We ran r2SCAN+rVV10 on NbTaZrHfS8 (P2/m) (remark: doubtful: it includes the strain energy of another functional's geometry) and found that its E_form is -1.52 eV atom⁻¹.
We ran SCAN on Hf3CN (R-3) (remark: doubtful: it includes the strain energy of another functional's geometry) and found that its E_form is -1.15 eV atom⁻¹.
When Al3GaB2N6 (P3m1) is calculated with DFT (PBE) (remark: doubtful: it includes the strain energy of another functional's geometry), the E_form is -0.90 eV atom⁻¹.
We ran MACE-MPA-0 (machine-learned potential) on BAlNP (Pmc21) and found that its E_form is -0.57 eV atom⁻¹.
When MoTiTa2S8 (Pmm2) is calculated with r2SCAN+D3(BJ), the E_form is -1.20 eV atom⁻¹.
We ran DFT (PBE) on Mo2SSe3 (P3m1) (remark: doubtful: it includes the strain energy of another functional's geometry) and found that its E_form is -0.70 eV atom⁻¹.
We ran DFT (PBEsol) on Y2O2Se (I4/mmm) and found that its E_form is -3.17 eV atom⁻¹.
We ran PBE+D3(BJ) on W2S3Se (P2_1/m) and found that its E_form is -0.86 eV atom⁻¹.
We ran MACE-MPA-0 (machine-learned potential) on Sn2Cu3Pd3 (R-3m) and found that its E_form is -0.27 eV atom⁻¹.
We ran LAK on TiHfPb2O6 (Pmm2) (remark: doubtful: it includes the strain energy of another functional's geometry) and found that its E_form is -2.80 eV atom⁻¹.
We ran revPBE+D3(BJ) on GaIn3P4 (Amm2) (C2 configuration) and found that its E_form is -0.22 eV atom⁻¹.
When ReMoO6 (P2/m) is calculated with DFT (PBE), the E_form is -1.76 eV atom⁻¹.